According to RPBE//rev-vdW-DF2, Ru(EtCp)2 adsorbed on Ru/Si-terminated CsCl-type RuSi(110) (remark: the same calculation in rev-vdW-DF2 missed its lab check) has an adsorption energy ΔE_ads (exothermic negative) of 0.54 eV and a formation energy w.r.t. Ru(s) + CH4(g) + H2(g) of 16.53 eV. According to HSE06-D3//r2SCAN+rVV10, SiF4 on clean monoclinic ZrO2(-111) (molecular adsorption, coverage 0.75 nm⁻²) (remark: not checked against measurements; at best metastable, as a reacted form is lower in r2SCAN+rVV10) has an adsorbate binding energy Eb (more negative = stronger binding) of -1.97 eV.